DFT results

r2SCAN+rVV10 run on a free-standing (111) film of 4 cation layers cut from cubic (Fm-3m) ZrO2, bare, held to its symmetry (remark: not checked against measurements; keeps its phase only while its symmetry is held) finished: mean QTAIM charge of the cations in cation plane 1 from the surface (top and bottom averaged) = 2.69 e, mean QTAIM charge of the cations in cation plane 2 from the surface (top and bottom averaged) = 2.72 e
PBE0-D3(BJ) run on gas-phase reaction PtCpMe3 → PtMe3 + Cp (remark: not checked against measurements) finished: BDE at 298 K = 296.9 kJ mol⁻¹, entropy of reaction at 298 K and 1 bar = 215 J/(mol K)
r2SCAN+rVV10 run on low-cristobalite SiO2(101) carrying 4.9 surface-bound OCH3 species per nm², aniline adsorbed, 1.63 nm² cell finished: shortest H–O distance between the molecule and the surface (H in the molecule, O in the surface) = 1.98 Å, net QTAIM (Bader) charge of the adsorbed species = 0.00 e
optB88-vdW//rev-vdW-DF2 run on surface reaction C5H5* + O* → cyclo[CCHCHCHCH]* + OH* over W(110) (remark: the same calculation in rev-vdW-DF2 missed its lab check) finished: energy barrier measured from the isolated adsorbed reactants = 1.49 eV